amorphous-phase InGaZnO4, Ga atom (bonded to 4 O; to 5 O without the defect; 2.06 Å from the defect) at an O vacancy (charge +2; the missing O was bonded to 1 In, 1 Ga and 2 Zn; nearest metals Zn at 1.9 Å, Ga at 2.1 Å, Zn at 2.5 Å, In at 3.0 Å and Ga at 3.1 Å)
functional: r2SCAN
remark: such values missed their lab check; a learned potential made the glass
quadrupole interaction constant C_Q of the ⁷¹Ga nucleus: 32.1 MHz
asymmetry parameter of the nuclear quadrupole interaction: 0.61